Measurements on Bi2MoO6 (Pca21) find a band gap of 2.7 eV (approximate value). According to HSE, Bi2MoO6 [Pbca] has a computed minimum vertical gap between the valence and conduction bands of 1.18 eV, a computed energy gap including spin-orbit interaction of 1.04 eV and a computed minimum direct band gap with spin-orbit coupling of 1.23 eV.

At the HSE level, FGdO3S [P21/m, No. 11] shows a computed minimum vertical gap between the valence and conduction bands of 6.30 eV.

According to HSE, AcRhTcO6 [P312] has a computed minimum vertical gap between the valence and conduction bands of 1.26 eV.

According to r2SCAN+rVV10, Cl6Rb2SnTl2 [C2/m, No. 12] has a computed minimum vertical gap between the valence and conduction bands of 3.12 eV and a computed energy gap including spin-orbit interaction of 2.79 eV.

According to HSE, CF5La3 [C2/c, No. 15] has a computed minimum vertical gap between the valence and conduction bands of 3.14 eV and a computed energy gap including spin-orbit interaction of 3.14 eV.

According to r2SCAN+rVV10, TlCaZnBr5 [C2/c] has a computed minimum vertical gap between the valence and conduction bands of 4.29 eV and a computed energy gap including spin-orbit interaction of 4.01 eV.

According to HSE, C16H22Ce2O14P4 [P-1, No. 2] has a computed minimum vertical gap between the valence and conduction bands of 3.83 eV.

According to HSE, O4PuSr [C2/m, No. 12] has a computed minimum vertical gap between the valence and conduction bands of 1.76 eV.